Calculated properties

crystal & space group & method & remark & ΔE_mix vs. P1̄ Te₂O₃F₂ and P1̄ Te₂O₃Cl₂ [meV per atom] \\
\hline
Te₄O₆ClF₃ & P1 & HSE06+D3 & doubtful: the cell and its end members may not have kept one structure & 16.16 \\